DFT results

AbBcA BaCcB-stacked bilayer In2S3 (α-In2Se3 structure) with the tetrahedral sides facing outward, under +4% biaxial strain, stacking listed bottom to top, anions in uppercase
functional: HSE06 on r²SCAN+rVV10 geometries
remark: not checked against measurements
change in average atomic-site electrostatic potential from the bottom layer to the top layer: -38.4 mV

bilayer WSi2N4 in the parallel AbBcBbA BcCaCcB configuration, under -2% biaxial strain, stacking listed bottom to top, anions in uppercase
functional: HSE06 on r²SCAN+rVV10 geometries
remark: not checked against measurements
change in average atomic-site electrostatic potential from the bottom layer to the top layer: 99.8 mV